First-principles data

a-Ga2O3, O atom (bonded to 3 Ga; 3.17 Å from the defect) at an O vacancy holding one H (charge -1; as H on metal; the missing O was bonded to 3 Ga; nearest metals Ga at 1.6 Å, Ga at 1.9 Å, Ga at 2.1 Å, Ga at 3.2 Å and Ga at 3.4 Å) | r2SCAN (remark: not checked against measurements; a learned potential made the glass; metals trap two of the electrons; without the cell's charged background, about 0.2 eV higher per unit of positive charge; with the core hole its sign may differ) | O 1s XPS binding energy shift (initial-state approximation) referenced to the mean of all O sites in the defect-free film: -0.70 eV | initial-state ΔBE(O 1s) vs. the same atom without the defect: -0.32 eV
a-InZnO (In:Zn = 1:3), O atom (bonded to 4 Zn; 3.89 Å from the defect) at an O vacancy holding two H (charge 0; as two H on metals; the missing O was bonded to 1 In and 3 Zn; nearest metals In at 2.0 Å, Zn at 2.1 Å, Zn at 2.1 Å, Zn at 2.3 Å and In at 3.3 Å) | r2SCAN (remark: not checked against measurements; a learned potential made the glass; with the core hole its sign may differ) | O 1s XPS binding energy shift (initial-state approximation) referenced to the mean of all O sites in the defect-free film: -0.71 eV | initial-state ΔBE(O 1s) vs. the same atom without the defect: -0.11 eV
amorphous In-Ga-Zn oxide (In:Ga:Zn = 3:2:1), O atom (neighbours Ga at 1.95 Å (which has 3 O), In at 2.14 Å (5 O), In at 2.15 Å (6 O), In at 2.36 Å (6 O); 3.03 Å from the defect) at an O vacancy holding one H (charge +1; as H on metal; the missing O was bonded to 1 In, 1 Ga and 2 Zn; nearest metals Ga at 1.9 Å, Zn at 2.3 Å, In at 2.5 Å, Zn at 2.6 Å and Ga at 3.2 Å) | r2SCAN (remark: not checked against measurements; a learned potential made the glass; includes a lasting rearrangement of the glass; without the cell's charged background, about 0.2 eV higher per unit of positive charge; with the core hole its sign may differ) | O 1s XPS binding energy shift (initial-state approximation) referenced to the mean of all O sites in the defect-free film: 0.98 eV | initial-state ΔBE(O 1s) vs. the same atom without the defect: 1.04 eV
a-InGaO (In:Ga = 1:2), O atom (bonded to 3 In and 1 Ga; 3.94 Å from the defect) at an O vacancy (charge +2; the missing O was bonded to 2 In and 1 Ga; nearest metals Ga at 2.1 Å, In at 2.2 Å, In at 2.4 Å, Ga at 2.9 Å and Ga at 3.4 Å) | r2SCAN (remark: not checked against measurements; a learned potential made the glass; without the cell's charged background, about 0.2 eV higher per unit of positive charge; with the core hole its sign may differ) | O 1s XPS binding energy shift (initial-state approximation) referenced to the mean of all O sites in the defect-free film: 0.31 eV | initial-state ΔBE(O 1s) vs. the same atom without the defect: -0.13 eV
a-GaZnO (Ga:Zn = 5:1), O atom (bonded to 3 Ga; 2.65 Å from the defect) at interstitial H (charge -1; as H on metal; nearest metals Ga at 1.6 Å, Ga at 2.3 Å, Ga at 2.6 Å, Ga at 3.0 Å and Ga at 3.2 Å) | r2SCAN (remark: not checked against measurements; a learned potential made the glass; usually not the lowest form at this charge; without the cell's charged background, about 0.2 eV higher per unit of positive charge; with the core hole its sign may differ) | O 1s XPS binding energy shift (initial-state approximation) referenced to the mean of all O sites in the defect-free film: -0.20 eV | initial-state ΔBE(O 1s) vs. the same atom without the defect: -0.02 eV
amorphous In-Ga-Zn oxide (In:Ga:Zn = 1:4:1), O atom (bonded to 2 Ga and 1 Zn; 3.23 Å from the defect) at an O vacancy (charge +2; the missing O was bonded to 2 Ga and 2 Zn; nearest metals Ga at 2.0 Å, Zn at 2.4 Å, Ga at 2.8 Å, Zn at 2.9 Å and Zn at 3.3 Å) | r2SCAN (remark: not checked against measurements; a learned potential made the glass; without the cell's charged background, about 0.2 eV higher per unit of positive charge; with the core hole its sign may differ) | O 1s XPS binding energy shift (initial-state approximation) referenced to the mean of all O sites in the defect-free film: -0.20 eV | initial-state ΔBE(O 1s) vs. the same atom without the defect: -0.21 eV
amorphous Ga-Zn oxide (Ga:Zn = 2:1), O atom (bonded to 3 Ga and 1 Zn; to 2 Ga and 1 Zn without the defect; 2.60 Å from the defect) at interstitial H (charge -1; as H on metal; nearest metals Zn at 1.7 Å, Ga at 1.7 Å, Ga at 3.2 Å, Ga at 3.3 Å and Ga at 3.4 Å) | r2SCAN (remark: not checked against measurements; a learned potential made the glass; usually not the lowest form at this charge; includes a lasting rearrangement of the glass; without the cell's charged background, about 0.2 eV higher per unit of positive charge; with the core hole its sign may differ) | O 1s XPS binding energy shift (initial-state approximation) referenced to the mean of all O sites in the defect-free film: -0.39 eV | initial-state ΔBE(O 1s) vs. the same atom without the defect: -0.16 eV
a-InZnO (In:Zn = 2:1), O atom (bonded to 2 In and 2 Zn; 2.60 Å from the defect) at two interstitial H from a split H2 (charge 0; as one H on metal and a hydroxyl; the metals nearest to either H are Zn at 1.7 Å, In at 2.1 Å, In at 2.6 Å, In at 2.8 Å and In at 2.9 Å) | r2SCAN (remark: not checked against measurements; a learned potential made the glass; with the core hole its sign may differ) | O 1s XPS binding energy shift (initial-state approximation) referenced to the mean of all O sites in the defect-free film: 0.08 eV | initial-state ΔBE(O 1s) vs. the same atom without the defect: 0.23 eV
amorphous Ga-Zn oxide (Ga:Zn = 1:1), O atom (bonded to 3 Ga; 3.40 Å from the defect) at interstitial H (charge +1; as a hydroxyl; nearest metals Ga at 2.4 Å, Ga at 2.5 Å, Zn at 2.8 Å, Zn at 2.8 Å and Ga at 3.0 Å) | r2SCAN (remark: not checked against measurements; a learned potential made the glass; without the cell's charged background, about 0.2 eV higher per unit of positive charge; with the core hole its sign may differ) | O 1s XPS binding energy shift (initial-state approximation) referenced to the mean of all O sites in the defect-free film: 0.37 eV | initial-state ΔBE(O 1s) vs. the same atom without the defect: 0.22 eV
a-InZnO (In:Zn = 1:1), O atom (bonded to 3 In and 1 Zn; 3.60 Å from the defect) at an O vacancy (charge 0; the missing O was bonded to 3 In; nearest metals In at 2.0 Å, In at 2.3 Å, In at 2.6 Å, Zn at 3.2 Å and Zn at 3.3 Å) | r2SCAN (remark: not checked against measurements; a learned potential made the glass; it may ionize in a larger cell; with the core hole its sign may differ) | O 1s XPS binding energy shift (initial-state approximation) referenced to the mean of all O sites in the defect-free film: 0.44 eV | initial-state ΔBE(O 1s) vs. the same atom without the defect: -0.04 eV
amorphous In-Ga oxide (In:Ga = 3:1), O atom (bonded to 3 In and 1 Ga; to 2 In and 1 Ga without the defect; 3.50 Å from the defect) at an O vacancy holding two H (charge 0; as two H on metals; the missing O was bonded to 3 In and 1 Ga; nearest metals In at 2.1 Å, Ga at 2.2 Å, In at 2.3 Å, In at 2.4 Å and In at 3.3 Å) | r2SCAN (remark: not checked against measurements; a learned potential made the glass; with the core hole its sign may differ) | O 1s XPS binding energy shift (initial-state approximation) referenced to the mean of all O sites in the defect-free film: 0.22 eV | initial-state ΔBE(O 1s) vs. the same atom without the defect: 0.13 eV
amorphous In-Zn oxide (In:Zn = 5:1), O atom (bonded to 3 In and 1 Zn; to 4 In without the defect; 2.92 Å from the defect) at an O vacancy (charge +2; the missing O was bonded to 4 In; nearest metals In at 2.0 Å, In at 2.5 Å, In at 2.9 Å, In at 3.0 Å and Zn at 3.2 Å) | r2SCAN (remark: not checked against measurements; a learned potential made the glass; includes a lasting rearrangement of the glass; without the cell's charged background, about 0.2 eV higher per unit of positive charge; with the core hole its sign may differ) | O 1s XPS binding energy shift (initial-state approximation) referenced to the mean of all O sites in the defect-free film: -0.17 eV | initial-state ΔBE(O 1s) vs. the same atom without the defect: 0.06 eV